Computed values

| compound | case | functional | remark | result |
|---|---|---|---|---|
| reaction RuO(cymene)* → Ru(cymene)* + O* on Ru(10-11) | cymene: p-cymene | RPBE//rev-vdW-DF2 | this method puts whole depositions too far uphill; an adsorbate's ring lies on the surface, and has nearly left its metal | energy of reaction with all species adsorbed separately -1.11 eV |
| HCOOH(ads) → CHOH(ads) + O(ads) on Ir(111) with 1.9 nm⁻² of preadsorbed hexafluoroacetylacetonate | 1.61 nm² cell, hfac: hexafluoroacetylacetonate | rev-vdW-DF2 | not checked against measurements | energy of reaction with all species adsorbed separately 0.23 eV |
| reaction Me-amd* → CH3CNCH3* + CH3N* on Al/Cu-terminated η2-CuAl(001) (axes b < c < a) | Me-amd: N,N'-dimethylacetamidinate | RPBE//rev-vdW-DF2 | not checked against measurements | energy of reaction with all species adsorbed separately 0.44 eV |
| reaction Mo(Cp)* → Mo(cyclo[CCHCHCHCH])* + H* on Mo/Si-terminated tetragonal MoSi2(110) | - | optB88-vdW//rev-vdW-DF2 | this method puts whole depositions too far uphill | energy of reaction with all species adsorbed separately 0.39 eV |
| H-terminated Ge(110) (one H per surface Ge atom) | etch step (*Ge)(*GeH)2Ge• + Cl2(g) → (*Ge)(*GeH)2GeCl + Cl(g) (the dangling bond taking Cl from Cl2), computational cell spanning 1.36 nm² in the surface plane | HSE06-D3(BJ)//r2SCAN+rVV10 | not checked against measurements; other bonds change too; without the halogen atom's spin-orbit coupling | energy of reaction for infinitely separated reactants and products -1.24 eV; ΔE_rxn from isolated reactants to adsorbed products (before desorption) -2.72 eV |